Simulation summary

Within PBE, the La-first Y3Si5/Si interface with 1/3 In in plane 1 and a doping concentration of 2.5 × 10²⁰ cm⁻³ is found to have an electron barrier of 0.386 eV, a work of separation of 2.64 J/m², a Fermi level's depth in the slab's own bands of 0.00 eV and a log10 of the p-type contact resistivity of -8.89 Ω cm².